Simulation summary

rhombohedral VB3 (R-3m)
functional: HSE03
density of states within about 0.2 eV of the Fermi level: 0.273 states/eV per atom